Computed values

When PbSi3C4 (P-43m) is calculated with PBE+D3(BJ), the CBM effective mass is 0.57 m_0.

When K2SbNbO6 (Pm) (+3% shear strain between [100] and [010]) is calculated with r²SCAN+rVV10, the CBM effective mass is 0.27 m_0.

We ran r²SCAN+D3(BJ) on Al2TeSe (R3m) (remark: doubtful) and found that its CBM effective mass is 0.44 m_0.

When InGaO3 (R-3) (+1.12% shear strain between [1-100] and [11-20]) is calculated with DFT (LDA), the CBM effective mass is 0.16 m_0.

We ran DFT (PBEsol) on YSc2Al2N5 (R-3m) and found that its CBM effective mass is 0.30 m_0.

When WMo3S8 (Imm2) (+0.8% biaxial strain in the (010) plane) is calculated with PBE+D3(BJ) (remark: doubtful), the CBM effective mass is 0.61 m_0.

When Li6S2HI (C2) is calculated with r²SCAN+D4, the CBM effective mass is 0.47 m_0.

When cubic SrF2 (Fm-3m) is calculated with DFT (PBE), the CBM effective mass is 0.51 m_0.

We ran DFT (PBE) on tetragonal Ruddlesden-Popper Sr3Hf2O7 (I4/mmm) (-2.4% uniaxial strain along [110]) and found that its CBM effective mass is 0.51 m_0.

When ordered Cd0.2Mg0.8O (I-4m2) is calculated with DFT (r2SCAN), the CBM effective mass is 0.41 m_0.

We ran RPBE on Na2TaNbO6 (P4/mmm) (remark: doubtful) and found that its CBM effective mass is 0.42 m_0.

When RbCuTiN2 (P-4m2) is calculated with DFT (PBE), the CBM effective mass is 0.44 m_0.

When Ba2CaTi3O9 (P4/mmm) is calculated with DFT (PBE), the CBM effective mass is 0.60 m_0.

When ordered Hf0.25Ti0.75S2 (Cm) is calculated with GFN1-xTB (tight binding) (remark: doubtful: it relaxed to a cell whose proportions differ from the given one's by over 8%), the CBM effective mass is 2.89 m_0.

We ran DFT (PBE) on an isolated sheet of InSbSeTe2 (+6% biaxial strain in its plane) and found that its CBM effective mass is 0.15 m_0.

When Sc3AlIn2N6 (P31m) is calculated with DFT (PBEsol), the CBM effective mass is 0.24 m_0.

We ran mBJ on Ag3VO4 (P-1) (+3% biaxial strain in the (001) plane, other dimensions held) (remark: doubtful) and found that its CBM effective mass is 1.69 m_0.

When ordered CsAl0.5Ga0.5S2 (C2) is calculated with rev-vdW-DF2, the CBM effective mass is 0.36 m_0.

We ran rSCAN on Na2PdC2 (P-3m1) (at 2.5 GPa) and found that its CBM effective mass is 0.22 m_0.

When orthorhombic GeS (+3% biaxial strain in the (100) plane) is calculated with DFT (PBEsol), the CBM effective mass is 0.30 m_0.

We ran DFT (PBEsol) on rhombohedral BiFeO3 (R3c) (+1.2% biaxial strain in the (0001) plane) (remark: doubtful) and found that its CBM effective mass is 3.28 m_0.

When SnSiO4 (P321) is calculated with DFT (LDA), the CBM effective mass is 0.51 m_0.

When Pb2SnSeTe2 (P-3m1) is calculated with DFT (LDA), the CBM effective mass is 0.12 m_0.

We ran DFT (r2SCAN) on ordered Mg0.5Zn0.5WO4 (P2) and found that its CBM effective mass is 1.84 m_0.

We ran mBJ on GaAlBN3 (P3m1) (at 5 GPa) and found that its CBM effective mass is 0.44 m_0.

We ran DFT (PBEsol) on CaMg2Bi2 (P-3m1) (+0.5% biaxial strain in the (0001) plane) and found that its CBM effective mass is 0.04 m_0.

We ran DFT (PBEsol) on c-ZrO2 and found that its CBM effective mass is 0.76 m_0.

When ordered GaTe0.25Se0.5S0.25 (P3m1) is calculated with DFT (LDA), the CBM effective mass is 0.10 m_0.

When ordered Ga0.5Al1.5O3 (R-3) is calculated with DFT (PBEsol), the CBM effective mass is 0.35 m_0.

We ran DFT (PBEsol) on Ga5AlN6 (R3) (-0.8% biaxial strain in the (0001) plane) and found that its CBM effective mass is 0.20 m_0.

We ran GFN1-xTB (tight binding) on HfTi3O8 (C2/m) (+3% uniaxial strain along [010]) and found that its CBM effective mass is 1.28 m_0.

When SrPbHfTiO6 (Pmmm) is calculated with mBJ, the CBM effective mass is 1.10 m_0.